Calculated properties

Formula; Symmetry; System; Functional; Computed energy gap [eV]
IrPt; No. 141; -; HSE06; 0.00
carbon diselenide; No. 205; -; DD-r2SCANH; 4.87
C2HgN2Se2; No. 14; uniaxial [010] strain of -2%; HSE06+D3; 3.23
AlBe2GaN6Si2; No. 1; -; r2SCAN+D3(BJ); 5.35